First-principles data

[DFT (PBE)] tetragonal Cd2HgS3 (cadmium mercury sulfide) (I-4m2) (remark: without LO-TO splitting): highest optical phonon frequency at Γ = 289 cm⁻¹
[DFT (PBEsol)] Ag, +2.4% uniaxial deformation along [110] (remark: doubtful: the differences between the cells may be largely numerical noise or rounding): DOS near E_F (about ±0.2 eV) = 0.280 states/eV per atom, average electron speed at the Fermi level = 13.82 10⁵ m/s
[DFT (PBEsol)] NaCO2 (P21/c), +1% uniaxial strain along [010], other dimensions held (remark: doubtful): m_h* (harmonic average over directions) = 5.754 m_e
[rev-vdW-DF2] GaSb (gallium antimonide), +3% uniaxial deformation along [111]: energy difference ΔE with respect to the unstrained lattice = 6.945 meV/atom, longitudinal stress in uniaxial tension (+) or compression (−) = 2.369 GPa
[DFT (PBE)] orthorhombic Ti2CdPb intermetallic (Pmmm), under biaxial strain of -1.5% in the (001) plane: longest Pb bond length in the first coordination shell = 3.079 Å, lattice strain perpendicular to the (001) planes = 1.164 %
[DFT (PBEsol)] monoclinic Ti3GeO8 (Pm), -2% uniaxial deformation along [010]: theoretical lowest direct band-gap energy E_dir = 3.220 eV
[PET-OMat-S (machine-learned potential)] trigonal Ta2Nb2CN3 (P3m1): bulk elastic modulus = 321 GPa
[PET-OMat-S (machine-learned potential)] monoclinic IrPtPd2Si4 (iridium platinum palladium silicide) (Pm): cell volume per atom = 15.0 Å3/atom
[AM05] body-centered cubic K: DOS near E_F (about ±0.2 eV) = 0.650 states/eV per atom, average electron speed at the Fermi level = 9.084 10⁵ m/s, polarization-averaged intraband plasma energy = 4.635 eV, orientation-averaged ρλ product = 20.42 10⁻¹⁶ Ω m²; vs observed: plasma energy 3.9 eV
[rSCAN] Mo2SSe3, two-dimensional structure, biaxial in-plane strain ε = -0.75% (remark: doubtful): E_vac − E_CBM = 4.25 eV
[DFT (r2SCAN)] orthorhombic HfZrO4 (hafnium zirconium oxide) (Cmmm) (remark: doubtful: it includes the strain energy of another functional's geometry): relative energy E_rel (reference: Pmmn structure) = 11.57 meV/atom
[HSEsol] monoclinic Hf3Ti2WN6 (hafnium titanium tungsten nitride) (Pm): theoretical VBM–CBM gap = 0.00 eV